macedonite (lead titanate) by GGA-PBEsol → energy relative to the Pm-3m phase -13.93 meV/atom
ordered Ge0.75Si0.25 (C2/m), biaxial ε∥ = +0.8%, (100) plane by Tersoff (force field) → lowest q = 0 optical phonon frequency ν_opt (minus sign if imaginary) 162.2 cm^-1
CsNaSe (P4/nmm) by PBE0@PBE → computed band gap Eg 3.60 eV
NbWO5 (Amm2) by GGA-PBE → DOS near EF (about ±0.2 eV) 0.464 states/eV per atom
zincblende Sn0.5Ge0.5 by SCAN (remark: doubtful) → DOS near EF (about ±0.2 eV) 0.033 states/eV per atom
ordered Pd2Ge0.5Si0.5 (P-6m2) by MACE-MPA-0 (machine-learned potential) → atomic volume 14.9 Å³ per atom
Fe2Co3Ni3 (Pmmm) by EAM (force field) → atomic volume 11.2 Å³ per atom
HfPtSe4 (P21/m) by rev-vdW-DF2 → average distance from the Hf site to its 6 nearest neighbors 2.673 Å